DFT results

MgTiNbB6 in P-6m2, hexagonal was studied in r²SCAN, where its ΔHf equals -0.70 eV per atom.
Ni2Ta9S6 in P-62m, hexagonal was studied in r²SCAN, where its average volume per atom equals 17.8 A^3/atom.
BaPdSb in Pnma (no spin) was studied in r²SCAN, where its bulk modulus B0 equals 52 GPa.
Within r²SCAN, Mn5Co3As2 in P42/mmc is found to have a max. atomic moment of 3.85 μ_B, a saturation magnetisation μ_0M_s of 0.00 T, a magnitude of the spin polarisation P at the Fermi energy of 0.0 % and an energy change from FM to the most stable non-FM ordering of -139 meV per magnetic atom.